Within rev-vdW-DF2, an adlayer of atomic O on Si-terminated hexagonal MoSi2(10-11) (1.07 nm² cell) (remark: the surface itself rearranges) is found to have a work function of the adsorbate-covered surface at 11.2 per nm² of 5.92 eV, a Bader net charge per adsorbed species (mean) at 11.2/nm² of -1.55 e, a work function of the adsorbate-covered surface at 13.1 per nm² of 5.91 eV, a Bader net charge per adsorbed species (mean) at 13.1/nm² of -1.55 e, a work function of the adsorbate-covered surface at 15.0 per nm² of 5.76 eV and a Bader net charge per adsorbed species (mean) at 15.0/nm² of -1.54 e.
the gas-phase dissociative electron attachment e⁻ + FeCp(SiH3)(CO) → Fe(SiH3)(CO)⁻ + Cp was studied in PBE0-D3(BJ)//ωB97X-D3(BJ) (remark: not checked against measurements; the double hybrid and the other functionals disagree), where its thermodynamic threshold energy at 0 K equals 1.89 eV.
Within RPBE on rescaled r²SCAN geometries, a freestanding NW (wire axis ∥ [010], D = 0.58 nm) of RhSi (Pnma, orthorhombic) (6 atoms per repeat, as Rh3Si3) is found to have a N(E_F) of 0.544 states/(eV atom).
Within ωB97M-V/SMD//B3LYP-D4 with 12 explicit outer waters, the aqueous equilibrium [Ce(H2PO4)(H2O)8]³⁺ ⇌ [Ce(H2PO4)(OH)(H2O)6]²⁺ + H2O + H⁺ (ligand, in any protonation state: phosphate) (remark: this method missed its lab check; the method's mean absolute error on like measurements is 1.6 log units) is found to have a pK_a at 25 °C of -2.2 and a standard reaction free energy ΔG° at 25 °C of -12.4 kJ/mol.
Tetrakis(ethylmethylamido)hafnium adsorbed on a full inhibitor layer of pyridine (bound by pyridine → pyridine*; 2.5 per nm²), less one molecule per cell, on bare Ru(0001) (1.57 nm² cell, gas at 10 Pa) was studied in transition-state theory on r²SCAN+rVV10 (remark: not checked against measurements; with estimated vibrations), where its log10 of the equilibrium site occupancy (fraction of sites) by the intact molecule at 250 °C, neglecting reactions equals -3.9.
Fe on Ga's site in β-Ga2O3 (C2/m) (charge 0, spin 5/2, on the Ga site with 6 O at a mean 2.00 Å, about Cs symmetry, nucleus: Fe with 6 O at 1.96 to 2.12 Å, part of the defect and with the most spin) was studied in DD-PBE0 on HSE06 geometries (remark: transition-metal guests' couplings missed their lab check; the orbital term is left out, and may be large), where its A_iso(⁵⁷Fe) equals -21.2 MHz and its anisotropic ⁵⁷Fe hyperfine coupling constant b (A∥ = a + 2b) equals 0.08 MHz.
the gas-phase reaction Mo(SiH3)F5 → MoF5 + SiH3 was studied in PBE0-D3(BJ) (remark: not checked against measurements), where its enthalpy of bond dissociation at 298 K equals 91.0 kJ/mol and its reaction entropy at a temperature of 298 K and a pressure of 1 bar equals 173 J/(mol K).
GaN (wurtzite), Zr content 18.8% of cation sites, compensating cation vacancies 6.25% of cation sites (stress-free, one quasi-random Ga36Zr9N48 cell, lowest unconstrained path found for polarization reversal in 48 formula units) was studied in HSE06 on r²SCAN+rVV10 geometries (remark: not checked against measurements), where its switching barrier E_b equals 69.6 meV per formula unit.
Within HSE06-D3(BJ)//r²SCAN+rVV10, the etch step HF(g) → F (on 1 Ga) + H (on 1 O) (HF splitting its H-F bond, starting over Ga and O) on bare amorphous InGaZnO4 (1.16 nm² cell) (remark: not checked against measurements; one patch of a glass that a learned potential made; other bonds change too) is found to have a reaction energy ΔE for the same dissociation step (most stable product found relative to the isolated reactants, possibly bonded differently than in the equation) of -1.66 eV.
an isolated pair of neutral V and Cr atoms (lowest electronic state found, relative to the separate atoms) was studied in scalar-relativistic ωB97M-V (remark: not checked against measurements), where its interaction energy at a separation of 0.5 Å equals 1029.1 eV, its interaction energy at a separation of 0.6 Å equals 526.5 eV, its interaction energy at a separation of 0.7 Å equals 277.6 eV, its interaction energy at a separation of 0.8 Å equals 151.8 eV, its interaction energy at a separation of 0.9 Å equals 85.59 eV and its interaction energy at a separation of 1 Å equals 48.43 eV.
the asymmetric 48.6° grain boundary (2 -5 0)/(-14 -1 8) (Σ87) in fcc Cu was studied in r²SCAN, where its excess volume per unit area equals 0.28 angstrom and its d_min(Cu-Cu) equals 2.28 angstrom.
Within CCSD(T)//ωB97X-D3(BJ), the protolytic elimination of CH3CHCH2 from Rh(CH2CHCH2)(CO)2 + HI to form RhI(CO)2 in the gas phase (remark: the same calculation in ωB97M-V missed its lab check on activation energies; its basis overbinds saddles with such heavy atoms, so the barrier is probably too low) is found to have a TS enthalpy at 298 K relative to separated reactants (singlet pathway, step 2 of 2) of 11.4 kJ/mol.